Calculated properties

According to r2SCAN+rVV10, C4H14N2O6S2Zn [C2/c] has a hole mass along an axis tilted 16° from [101] of 3.9 m0, a hole mass along an axis tilted 24° from [10−1] of 14 m0 and a hole effective mass along [010] of 45 m0.

According to r2SCAN+rVV10, CaPb3Br8 [R-3m] has a hole effective mass mh* in the (001) plane of 1.2 m0 and an effective hole mass along the crystallographic c axis of 1.8 m0.

According to r2SCAN+rVV10, Sr2LaAgSe4 [P2/m] has a hole effective mass along [010] of 0.36 m0, a hole effective mass along [101] of 0.74 m0 and a hole effective mass along [10−1] of 11 m0.

According to r2SCAN+U+rVV10, Ag1 Br4 V1 [C2/c, monoclinic] has a hole effective mass along [010] of 1.5 m0, a hole effective mass mh* at 4° from the (001) normal of 2.6 m0 and a hole effective mass mh* at 4° from [100] of 3.5 m0.

At the DFT-r2SCAN level, double perovskite Sr2TbRuO6 shows a hole effective mass along [010] of 2.3 m0 and a mh* along a of 2.8 m0.

According to DFT-r2SCAN, Cl1 Cs1 O2 [Cmcm, orthorhombic] has a mh* along a of 1.9 m0, a hole effective mass along [010] of 2.5 m0 and an effective hole mass along the crystallographic c axis of 3.8 m0.

According to DFT-r2SCAN, TlLu2F7 [Cmmm] has a hole effective mass along [010] of 5.7 m0, a mh* along a of 7.4 m0 and an effective hole mass along the crystallographic c axis of 13 m0.

At the r2SCAN+rVV10 level, As1 Ga2 Se4 [P4/nnc, tetragonal] shows a hole effective mass mh* in the (001) plane of 0.65 m0 and an effective hole mass along the crystallographic c axis of 4.4 m0.